Calculated properties

GaEt3 adsorbed on bare Mo(110) (coverage 0.89 per nm², intact) was studied in vdW-DF2 (remark: at best metastable, as a reacted form is lower in r2SCAN+rVV10), where its d_min(Ga_ads-Mo_surf) equals 2.86 Å.
GaMe3 adsorbed on bare β-Mo2N(001) (coverage 0.69 per nm², intact) was studied in r2SCAN+rVV10 (remark: the surface is metastable, as it has a lower form), where its d_min(Ga_ads-Mo_surf) equals 2.62 Å, its d_min(C_ads-Mo_surf) equals 2.45 Å, its largest change in Ga-C bond length on adsorption equals 0.167 Å and its largest change in C-H bond length on adsorption equals 0.024 Å.